Within r2SCAN+rVV10, a surface Cu atom (bonded to 9 Cu, and to N of the adsorbate; 0.2 Å above the adsorbate-free surface's top heavy atom) beside intact adsorbed SiH2(NEt2)2 on pristine copper (111) substrate (surface coverage 0.67 nm⁻²) is found to have a shortest Cu–Cu bond of 2.50 Å, a d_max(Cu–Cu) of 2.62 Å and a Cu–N bond length to the adsorbate of 2.24 Å.
Within optB88-vdW//rev-vdW-DF2, the reaction Ru(PhEt)(chd)* → Ru(cyclo[CH2CHCHCHCHCH])(PhEt)* + H* on Ru(10-15) precovered with 5.9 CO per nm² (1.69 nm² cell, PhEt: ethylbenzene, chd: 1,3-cyclohexadiene) (remark: the same calculation in rev-vdW-DF2 missed its lab check on clean surfaces' barriers; a bond is so stretched that an adsorbate may be little more than its pieces; an adsorbate's ring lies on the surface, and has nearly left its metal) is found to have an activation barrier relative to the adsorbed reactant of 0.53 eV.
a single adatom of Bi at a step of type A (square microfacet) on Rh(111) was studied in RPBE, where its step-foot site energy referenced to the terrace equals -0.757 eV.
Within TASK on r2SCAN geometries, diamond:Al (Fd-3m host, 3.12% Al occupancy of the C sites, 5.5×10²¹ dopants per cm³) (periodic neutral impurities, r2SCAN lattice of the undoped host, spin-orbit coupling neglected) (remark: not checked against measurements) is found to have a Fermi level position below the VBM in a rigid-band model of the undoped host with the same number of holes of 0.920 eV and a DOS at the Fermi level in the rigid-band approximation (undoped host, same hole density) of 9.8e+21 per eV per cm³.
Within r2SCAN + one-dimensional multiphonon theory with HSE06 coupling, a substitutional copper impurity at the gallium site in GaAs (N↑ − N↓ equivalent to 1 μB at q = -1 and 0 μB at q = -2) (remark: other routes probably dominate; such values missed their lab check badly, and real capture can be far faster) is found to have an electron capture cross section by direct multiphonon emission at 300 K for the defect in charge state -1 of 4.4e-24 cm².
Within ωB97M-V/SMD//B3LYP-D4, the aqueous oxidation of the Si-H bond of Si(OSiH3)(SiH3)2-H (a cluster model of silicon's native oxide) by H2O2 with HF (3 further explicit waters, etchant at 1 mol/L, its parts already together, multistep oxidation) (remark: this method missed its lab check) is found to have a reactant complex (RC) electronic energy relative to infinitely separated reactants of -22.4 kJ mol⁻¹, a TS1 electronic energy relative to infinitely separated reactants (Si-O bond forming, 3 H transfers) of 26.1 kJ mol⁻¹, a ΔE_elec of the intermediate (adduct) vs. separated reactants of 20.4 kJ mol⁻¹, a second-TS electronic energy referenced to the separated reactants, H-O forms, Si-H breaks, O-O breaks and H transfer of 71.4 kJ mol⁻¹ and an electronic energy of the product complex relative to the isolated reactants of -476.0 kJ mol⁻¹.
Within PBEsol ΔSCF on r2SCAN geometries, a pair made of a substitutional germanium impurity at the lanthanum site and a substitutional aluminum impurity at the lanthanum site in hexagonal La2O3 (charge -3, atom: Al with 4 O at 1.76 to 1.80 Å, part of the defect) (remark: such values missed their lab check, which had only other elements) is found to have an Al 2p BE shift referenced to the aluminum-on-lanthanum defect with charge 0 of -0.44 eV.
Within DFT-r2SCAN, the 15 O atoms (those within 4 Å of the defect) at an O vacancy (charge 0; the missing O was bonded to 3 In and 1 Zn; nearest metals In at 1.8 Å, In at 2.0 Å, Zn at 2.5 Å, In at 2.7 Å and In at 3.5 Å) in amorphous indium zinc oxide with an atomic In:Zn ratio of 1:3 (remark: not checked against measurements; a learned potential made the glass; it may ionize in a larger cell) is found to have an average initial-state O 1s BE shift vs. the same atoms in the defect-free cell of -0.01 eV.
Within binary-encounter-Bethe (BEB) theory on Hartree-Fock orbitals with an ωB97M-V threshold, gaseous GaMe (name: methylgallium) (remark: this method missed its lab check) is found to have a peak value of the total electron ionisation cross-section Q_ion of 6.77 Å².
Within LAK on r2SCAN geometries, an O atom (bonded to 3 In and 1 Zn at 1.99 to 2.37 Å) in amorphous In-Ga-Zn oxide (In:Ga:Zn = 2:1:3) (defect-free, quenched sample 3) (remark: such values missed their lab check; a learned potential made the glass) is found to have a ¹⁷O QCC (C_Q) of 2.05 MHz.
gaseous Mn(iPr-amd)2 (name: bis(N,N'-diisopropylacetamidinato)manganese) was studied in PBE0-D3(BJ)//ωB97X-D3(BJ) (remark: not checked against measurements), where its vertical ionization energy equals 6.55 eV and its adiabatic IP equals 5.92 eV.
A pair made of a substitutional nitrogen impurity at the oxygen site and a substitutional boron impurity at the magnesium site in MgO (charge -1, spin 1/2, about Cs symmetry, nucleus: O with 5 Mg at 1.97 to 2.08 Å, 2.4 Å from the atom with the most spin, mean of 2 alike) was studied in DFT-HSE06 (remark: this charge is never the stable one), where its smallest-magnitude principal value of the ¹⁷O hyperfine tensor equals -48.3 MHz, its ¹⁷O A-tensor eigenvalue of intermediate magnitude equals -48.3 MHz, its ¹⁷O A-tensor eigenvalue of largest magnitude equals -65.8 MHz and its core correction A1c to the ¹⁷O Fermi-contact hyperfine coupling equals 3.79 MHz.
Within G0W0@ωB97X-D3(BJ)//ωB97X-D3(BJ), gaseous TeI2 (name: tellurium diiodide) (remark: not checked against measurements) is found to have a binding energy of occupied level 2 counted down from the HOMO, degenerate levels counted once of 9.8 eV, a binding energy of occupied level 3 counted down from the HOMO, degenerate levels counted once of 10.1 eV, a binding energy of occupied level 4 counted down from the HOMO, degenerate levels counted once of 11.2 eV, a binding energy of occupied level 5 counted down from the HOMO, degenerate levels counted once of 11.8 eV, a binding energy of occupied level 6 counted down from the HOMO, degenerate levels counted once of 12.4 eV and a binding energy of occupied level 7 counted down from the HOMO, degenerate levels counted once of 18.6 eV.
Within DFT-PBEsol, polar orthorhombic (Pca21) Hf0.5Zr0.5O2 with Sr on 6.25% of the cation sites and compensating vacancies on 3.12% of the O sites ((001) film at 0% biaxial strain, one quasi-random Hf15Zr15Sr2O62 cell, uniform polarization reversal with oxygen crossing the cation planes, through Pbcm) (remark: the same calculation in r2SCAN+rVV10 missed its lab check; real films switch at far lower fields) is found to have an intrinsic coercive field from the maximum slope of the switching path, forward of 17.4 MV/cm and an Ec,int from the path's maximum slope, backward direction of 17.7 MV/cm.
the protolytic elimination of HF from WF6 + CH3SH to form W(CH3S)F5 in the gas phase was studied in transition-state theory with Eckart tunneling on ωB97M-V//ωB97X-D3(BJ) (remark: this method missed its lab check on rates), where its log₁₀ of the rate coefficient in cm³ molecule⁻¹ s⁻¹ at 100 °C in the high-pressure limit equals -28.1, its log₁₀ of the rate coefficient in cm³ molecule⁻¹ s⁻¹ at 200 °C in the high-pressure limit equals -25.2, its log₁₀ of the rate coefficient in cm³ molecule⁻¹ s⁻¹ at 300 °C in the high-pressure limit equals -23.2 and its log₁₀ of the rate coefficient in cm³ molecule⁻¹ s⁻¹ at 400 °C in the high-pressure limit equals -21.8.
A pair made of an oxygen vacancy and a substitutional gallium impurity at the zirconium site in monoclinic ZrO2 in P2_1/c (charge 0, spin 1/2, on the O site with 3 Zr at a mean 2.09 Å, about C1 symmetry, nucleus: O with 1 Ga at 2.01 Å and 2 Zr at 2.04 to 2.07 Å, 3.67 Å from the atom with the most spin) was studied in r2SCAN on HSE06 geometries (remark: this charge is never the stable one), where its eQV_zz/h at the ¹⁷O nucleus equals -1.34 MHz and its site spin magnetisation (Voronoi-cell integration) equals 0.043 electrons.
the gas-phase dissociative ionization e⁻ + Co(NMe2) → Co + NMe2⁺ (rearranged) + 2 e⁻ was studied in CCSD(T)//ωB97X-D3(BJ) (remark: not checked against measurements; a ground state's spin is unsure), where its 0 K thermochemical threshold energy equals 8.36 eV.
Within B3LYP-D4/C-PCM, the Si-Si cleavage reaction between F⁻(aq) and the SiF3-Si(OH)3 cluster model of silicon (explicit solvation by 3 further H2O, 1 mol dm⁻³ etchant, by an associative mechanism) (remark: this method missed its lab check) is found to have a Gibbs free energy increase at 25 °C between the two points that define the ωB97M-V barrier of 107.8 kJ mol⁻¹.
Al2Pt in Fm-3m (fluorite structure, [100] tension at a constant hydrostatic pressure of 4 GPa, other stress components relaxed, stress and strain relative to the hydrostatic state) was studied in DFT-r2SCAN (remark: past the first instability in r2SCAN), where its lowest vibrational frequency of a small supercell strained 10% in tension (rigid translations removed, imaginary shown as negative) equals 0.68 THz, its lowest vibrational frequency of a small supercell strained 12.5% in tension (rigid translations removed, imaginary shown as negative) equals -1.19 THz, its lowest vibrational frequency of a small supercell strained 20% in tension (rigid translations removed, imaginary shown as negative) equals -2.30 THz, its lowest vibrational frequency of a small supercell strained 32.5% in tension (rigid translations removed, imaginary shown as negative) equals -2.48 THz and its lowest vibrational frequency of a small supercell strained 50% in tension (rigid translations removed, imaginary shown as negative) equals -5.96 THz.
Within DD-PBE0 on HSE06 geometries, a pair made of a substitutional nitrogen impurity at the oxygen site and a substitutional nitrogen impurity at the oxygen site in cassiterite (SnO2) (charge +2, spin 1, about C1 symmetry, nucleus: Sn with 5 O at 2.01 to 2.08 Å and 1 N at 2.24 Å, 2.93 Å from the atom with the most spin) is found to have a site spin magnetisation (Voronoi-cell integration) of 0.041 electrons.
the reaction HfCl4(g) + SiH2Cl2(g) → Hf(SiHCl2)Cl3(g) + HCl(g) was studied in ωB97X-D3(BJ) (remark: an atom bridges the metal and another atom in the product), where its r_Hf–Si (new bond in product 1) equals 2.65 Å, its MBO of the newly formed Hf–Si bond in product 1 equals 0.78 and its first product's Hirshfeld charge on hafnium equals 0.53 e.
Within CCSD(T)//ωB97X-D3(BJ), the gas-phase ion-pair formation e⁻ + FeCpCl → FeCp⁺ + Cl⁻ + e⁻ (remark: not checked against measurements) is found to have a 0 K thermochemical threshold energy of 7.95 eV.
Within DD-PBE0 on HSE06 geometries, a pair made of an indium vacancy and a substitutional nitrogen impurity at the oxygen site in c-In2O3 (charge 0, spin 1, on the In site with 6 O at a mean 2.19 Å, about C1 symmetry, nucleus: In with 6 O at 2.12 to 2.22 Å, 4.91 Å from the atom with the most spin) is found to have a quadrupolar coupling constant CQ of ¹¹⁵In of -108 MHz and a site spin magnetisation (Voronoi-cell integration) of 0.001 electrons.
The reaction Ge-Se + HBr → Ge-Br + H-Se of one molecule with one Ge-Se bond in amorphous GeSe2 (at one 2.39 Å bond picked for a low transition state, with the attacked Ge bonded to 4 Se, and the leaving Se to 2 Ge at an angle of 103° to the bond) was studied in r2SCAN on r2SCAN+rVV10 geometries (remark: not checked against measurements; a learned potential made the glass; counted from a lower form of the glass), where its pre-reaction complex (PRC) formation energy from the free gas molecule and the empty glass host equals -0.02 eV.